[DFT-PBE] ordered WSe0.5Te1.5 (P-6m2), P3m1 order with 0% unlike pairs (remark: doubtful: the gap is so narrow that the bands may be inverted): hole conductivity effective mass (directional harmonic mean) = 0.594 mₑ
[DFT-r2SCAN] hexagonal close-packed metallic silver (remark: without LO-TO splitting): highest phonon wavenumber at q = 0 (without LO–TO splitting) = 165 cm-1